First-principles data

CCSD(T)//ωB97X-D3(BJ) gives the gas-phase ion-pair formation e⁻ + MnMe(CO)2 → MnMe(CO)⁻ + CO⁺ + e⁻ (remark: not checked against measurements) a 0 K thermochemical threshold energy of 13.83 eV.

hybrid DFT (HSE06) predicts that LiPt (P-6m2) (remark: not checked against measurements) has a spin-summed Fermi surface area of 31.8 Å⁻², an average Fermi velocity of 11.4 ×10⁵ m/s and a density of states at the Fermi level of 0.246 states/(eV atom).